Simulation summary

Formula  Case  Functional  Remark  Result
the gas-phase reaction Ru(C6H6)(chd) → Ru(C6H6) + chd  chd: 1,3-cyclohexadiene  r2SCAN-D4//PBE0-D3(BJ)  not checked against measurements  bond-breaking enthalpy at 298 K 357.1 kJ/mol
gas-phase reaction P(vinyl)3 → P(vinyl)2 + vinyl  -  r2SCAN-D4//PBE0-D3(BJ)  not checked against measurements  bond-breaking enthalpy at 298 K 273.6 kJ/mol
the gas-phase reaction InCl2(SMe) → InCl2 + SMe  -  CCSD(T)//PBE0-D3(BJ)  not checked against measurements  bond-breaking enthalpy at 298 K 271.3 kJ/mol
gas-phase reaction Cu(hfac)2 → Cu(hfac) + hfac  hfac: hexafluoroacetylacetonato  r2SCAN-D4//PBE0-D3(BJ)  not checked against measurements  bond-breaking enthalpy at 298 K 347.7 kJ/mol
the gas-phase reaction LaCl3(C2H4) → LaCl3 + C2H4  -  ωB97M-V//PBE0-D3(BJ)  not checked against measurements  bond-breaking enthalpy at 298 K 61.8 kJ/mol; Gibbs free energy of reaction at 298 K and 1 bar 28 kJ/mol; Gibbs free energy of reaction at 500 K and 1 bar 3 kJ/mol; Gibbs free energy of reaction at 700 K and 1 bar -22 kJ/mol
the gas-phase reaction IrCp(C2H4)2 → IrCp(C2H4) + C2H4  -  CCSD(T)//PBE0-D3(BJ)  not checked against measurements  bond-breaking enthalpy at 298 K 205.8 kJ/mol
the gas-phase reaction NbF4(NHtBu) → NbF4 + NHtBu  -  r2SCAN-D4//PBE0-D3(BJ)  not checked against measurements  bond-breaking enthalpy at 298 K 321.6 kJ/mol
the gas-phase reaction ZnHMe → ZnH + Me  -  ωB97M-V//PBE0-D3(BJ)  this method missed its lab check  bond-breaking enthalpy at 298 K 311.9 kJ/mol; Gibbs free energy of reaction at 298 K and 1 bar 268 kJ/mol; Gibbs free energy of reaction at 500 K and 1 bar 239 kJ/mol; Gibbs free energy of reaction at 700 K and 1 bar 209 kJ/mol
gas-phase reaction SiH3 → SiH2 + H  -  r2SCAN-D4//PBE0-D3(BJ)  -  bond-breaking enthalpy at 298 K 317.3 kJ/mol
the gas-phase reaction GeCl3(NHEt) → GeCl3 + NHEt  -  ωB97M-V//PBE0-D3(BJ)  not checked against measurements  bond-breaking enthalpy at 298 K 322.1 kJ/mol; Gibbs free energy of reaction at 298 K and 1 bar 269 kJ/mol; Gibbs free energy of reaction at 500 K and 1 bar 230 kJ/mol; Gibbs free energy of reaction at 700 K and 1 bar 192 kJ/mol
the gas-phase reaction Zr(OMe)3(OEt) → Zr(OMe)2(OEt) + OMe  -  ωB97M-V//PBE0-D3(BJ)  not checked against measurements  bond-breaking enthalpy at 298 K 464.7 kJ/mol; Gibbs free energy of reaction at 298 K and 1 bar 410 kJ/mol; Gibbs free energy of reaction at 500 K and 1 bar 370 kJ/mol; Gibbs free energy of reaction at 700 K and 1 bar 329 kJ/mol
gas-phase reaction RhI → Rh + I  -  PBE0-D3(BJ)  not checked against measurements; spin-orbit coupling is treated only roughly; a ground state's spin is unsure  bond-breaking enthalpy at 298 K 285.6 kJ/mol; ΔS of reaction at T = 298 K and p = 1 bar 93 J/(mol K)
gas-phase reaction SnMe3(NEt2) → SnMe3 + NEt2  -  CCSD(T)//PBE0-D3(BJ)  not checked against measurements  bond-breaking enthalpy at 298 K 273.0 kJ/mol
gas-phase reaction GeMe3(OSiH3) → GeMe3 + OSiH3  -  PBE0-D3(BJ)  not checked against measurements  bond-breaking enthalpy at 298 K 449.6 kJ/mol; ΔS of reaction at T = 298 K and p = 1 bar 159 J/(mol K)
the gas-phase reaction Ir(allyl)(cod) → Ir(allyl) + cod  cod: 1,5-cyclooctadiene  ωB97M(2)//PBE0-D3(BJ)  not checked against measurements  bond-breaking enthalpy at 298 K 408.8 kJ/mol
gas-phase reaction GeMe2(NH2)2 → GeMe2(NH2) + NH2  -  CCSD(T)//PBE0-D3(BJ)  not checked against measurements  bond-breaking enthalpy at 298 K 369.0 kJ/mol